Simulation summary

According to GW (G₀W₀@r²SCAN), MgZnSeS (P3m1) has a theoretical band-gap energy of 3.64 eV.

According to DFT (r2SCAN), ordered Mg0.5Zn0.5Ga (Pnma) has a N(E_F) of 0.26 per eV per atom.

At the r²SCAN+rVV10 level, NiAsTe4 (P2/m) shows a number of electrons in occupied 5s states per Te atom of 1.9, a tellurium 5s band centre (filled states only, Fermi level at zero) of -11.33 eV, a number of electrons in occupied 5p states per Te atom of 4.1 and a tellurium 5p band centre (filled states only, Fermi level at zero) of -3.04 eV.

At the DFT (r2SCAN) level, intermetallic Ta3Al (Pm-3n) shows a plasma frequency of 4.58 eV, a r.m.s. Fermi speed of 3.20 ×10⁵ m/s and an electrical resistivity times electron MFP of 8.07 ×10⁻¹⁶ Ω m².